Simulation summary

| Crystal | Case | Method | Remark | Result |
|---|---|---|---|---|
| amorphous SiO2 with 4.1 OH per 100 Å² of surface | (cyclopentadienyl)trimethoxohafnium adsorbed on a full inhibitor layer of acetic acid (bound by AcOH + OH* → C2H3O2* + H2O; 3.4 per nm²), less one molecule per cell,, 1.45 nm² slab cell, gas phase at 10 Pa | transition-state theory on optB88-vdW//r²SCAN+rVV10 | not checked against measurements; one patch of a glass that a learned potential made; the slab has a lower form; with estimated vibrations | base-10 logarithm of the equilibrium fractional coverage of the intact adsorbate at 250 °C, without reactions -5.9 |
| amorphous HfO2 with 6.7 OH per 100 Å² of surface | HfCl4 adsorbed on a full inhibitor layer of acetic acid (bound by AcOH + OH* → C2H3O2* + H2O; 6.7 per nm²), less one molecule per cell,, 1.19 nm² slab cell, gas phase at 10 Pa | transition-state theory on ωB97M-V//r²SCAN+rVV10 | not checked against measurements; one patch of a glass that a learned potential made; with estimated vibrations | base-10 logarithm of the equilibrium fractional coverage of the intact adsorbate at 250 °C, without reactions 0.0 |
| bare (0001) face of ruthenium | (1,3-cyclohexadiene)(p-cymene)ruthenium adsorbed on a full inhibitor layer of (dimethylamino)trimethylsilane (bound by SiMe3(NMe2) → SiC5H14N* + ½ H2; 1.9 per nm²), less one molecule per cell,, 1.57 nm² slab cell, gas phase at 10 Pa | transition-state theory on r²SCAN+rVV10 | not checked against measurements; with estimated vibrations | base-10 logarithm of the equilibrium fractional coverage of the intact adsorbate at 250 °C, without reactions 0.0 |
| bare (110) face of tungsten | (dimethylamino)trimethylsilane adsorbed, 1.13 nm² slab cell, gas phase at 10 Pa | transition-state theory on optB88-vdW//r²SCAN+rVV10 | not checked against measurements | base-10 logarithm of the equilibrium fractional coverage of the intact adsorbate at 250 °C, without reactions -4.2 |
| amorphous Al2O3 with 7.2 OH per 100 Å² of surface | MoO2Cl2 adsorbed on a full inhibitor layer of butylphosphonic acid (bound by BuPO3H2 + OH* → PC4H10O3* + H2O; 5.4 per nm²), 1.11 nm² slab cell, gas phase at 10 Pa | transition-state theory on rev-vdW-DF2//r²SCAN+rVV10 | not checked against measurements; one patch of a glass that a learned potential made; the reference layer relaxed to a lower form; the slab has a lower form; with estimated vibrations | base-10 logarithm of the equilibrium fractional coverage of the intact adsorbate at 400 °C, without reactions -11.0 |
| TiN(100) (clean surface) | MoO2Cl2 adsorbed on a full inhibitor layer of HCOOH (bound by HCOOH → CHO2* + ½ H2; 5.6 per nm²), 1.78 nm² slab cell, gas phase at 10 Pa | transition-state theory on r²SCAN+rVV10 | not checked against measurements; with estimated vibrations | base-10 logarithm of the equilibrium fractional coverage of the intact adsorbate at 400 °C, without reactions -8.9 |
| hydroxylated m-ZrO2(-111) surface (4.5 bridging OH/nm²) | tetrakis(dimethylamido)hafnium adsorbed on a full inhibitor layer of butanethiol (bound by BuSH + OH* → C4H9S* + H2O; 3.0 per nm²), 1.33 nm² slab cell, gas phase at 10 Pa | transition-state theory on HSE06-D3(BJ)//r²SCAN+rVV10 | not checked against measurements; with estimated vibrations | base-10 logarithm of the equilibrium fractional coverage of the intact adsorbate at 250 °C, without reactions -5.4 |
| amorphous Ta2O5 with 4.7 OH per 100 Å² of surface | bis(ethylcyclopentadienyl)ruthenium adsorbed on a full inhibitor layer of acetylacetone (enol) (bound by Hacac + OH* → C5H7O2* + H2O; 3.1 per nm²), less one molecule per cell,, 1.27 nm² slab cell, gas phase at 10 Pa | transition-state theory on r²SCAN+rVV10 | not checked against measurements; one patch of a glass that a learned potential made; the slab has a lower form; with estimated vibrations | base-10 logarithm of the equilibrium fractional coverage of the intact adsorbate at 250 °C, without reactions -4.4 |
| bare (111) face of platinum | MoO2Cl2 adsorbed on a full inhibitor layer of trimethoxy(propyl)silane (bound by Si(nPr)(OMe)3 → SiC6H15O3* + ½ H2; 1.8 per nm²), 1.67 nm² slab cell, gas phase at 10 Pa | transition-state theory on rev-vdW-DF2//r²SCAN+rVV10 | not checked against measurements; with estimated vibrations | base-10 logarithm of the equilibrium fractional coverage of the intact adsorbate at 400 °C, without reactions -10.1 |
| a-Si3N4 with 4.3 NH2/nm² and 4.3 NH/nm² | bis(ethylbenzene)molybdenum adsorbed on a full inhibitor layer of acetylacetone (enol) (bound by Hacac + NH2* → C5H7O2* + NH3; 3.4 per nm²), less one molecule per cell,, 1.16 nm² slab cell, gas phase at 10 Pa | transition-state theory on optB88-vdW//r²SCAN+rVV10 | not checked against measurements; crowded by its periodic images; one patch of a glass that a learned potential made; the slab has a lower form; with estimated vibrations | base-10 logarithm of the equilibrium fractional coverage of the intact adsorbate at 250 °C, without reactions -3.1 |
| bare (110) face of molybdenum | bis(acetylacetonato)dioxomolybdenum adsorbed on a full inhibitor layer of acetylacetone (enol) (bound by Hacac → C5H7O2* + ½ H2; 3.3 per nm²), less one molecule per cell,, 1.54 nm² slab cell, gas phase at 10 Pa | transition-state theory on optB88-vdW//r²SCAN+rVV10 | not checked against measurements; the inhibitors move aside, over an unknown barrier; with estimated vibrations | base-10 logarithm of the equilibrium fractional coverage of the intact adsorbate at 250 °C, without reactions 0.0 |
| Cu2O(100) with a bridging OH density of 5.6 nm⁻², as a model of the native oxide on Cu | HfCl4 adsorbed on a full inhibitor layer of ethanol (bound by EtOH + OH* → C2H5O* + H2O; 5.6 per nm²), less one molecule per cell,, 1.43 nm² slab cell, gas phase at 10 Pa | transition-state theory on rev-vdW-DF2//r²SCAN+rVV10 | not checked against measurements; with estimated vibrations | base-10 logarithm of the equilibrium fractional coverage of the intact adsorbate at 250 °C, without reactions -7.1 |
| Si(100)-(2×1), with one H on each dimer atom | HfCl4 adsorbed, 1.18 nm² cell, gas at 10 Pa | transition-state theory on ωB97M-V//r²SCAN+rVV10 | not checked against measurements | base-10 logarithm of the equilibrium fractional coverage of the intact adsorbate at 250 °C, without reactions -7.5 |
| bare C54-phase TiSi2(001) | MoCl5 adsorbed on a full inhibitor layer of acetic acid (bound by AcOH → C2H3O2* + H*; 3.2 per nm²), 1.57 nm² slab cell, gas phase at 10 Pa | transition-state theory on r²SCAN+rVV10 | not checked against measurements; the slab has a lower form; with estimated vibrations | base-10 logarithm of the equilibrium fractional coverage of the intact adsorbate at 400 °C, without reactions -2.7 |
| amorphous TiO2 with 4.1 OH per 100 Å² of surface | tetrakis(dimethylamido)titanium adsorbed on a full inhibitor layer of aniline (bound by aniline + OH* → C6H6N* + H2O; 2.7 per nm²), 1.46 nm² slab cell, gas phase at 10 Pa | transition-state theory on optB88-vdW//r²SCAN+rVV10 | not checked against measurements; it binds more strongly between the inhibitors; one patch of a glass that a learned potential made; rates may be too high at low temperature; with estimated vibrations | base-10 logarithm of the equilibrium fractional coverage of the intact adsorbate at 250 °C, without reactions -1.0 |
| wurtzite-type CoO(0001) surface with a bridging OH coverage of 5.7 nm⁻² (model of the native oxide of Co) | H2O adsorbed on a full inhibitor layer of acetylacetone (enol) (bound by Hacac + OH* → C5H7O2* + H2O; 2.8 per nm²), 1.40 nm² slab cell, gas phase at 10 Pa | transition-state theory on optB88-vdW//r²SCAN+rVV10 | r2SCAN+rVV10 missed its lab check on layers' densities and losses; includes a rearrangement of the surface; this method nearly closes the oxide's gap | base-10 logarithm of the equilibrium fractional coverage of the intact adsorbate at 250 °C, without reactions -2.5 |